crystal & space group & case & functional & remark & density of electronic states g(E) within roughly 0.4 eV on either side of the Fermi level [states/eV per atom] \\
\hline
LaRu3Si2 & P6/mmm & Zr substituting for La, 1 in 9 & DFT (r2SCAN) & doubtful: the cells may differ in a second way, such as a distortion that only some of them made, so their differences needn't come from the stated change & 0.698 \\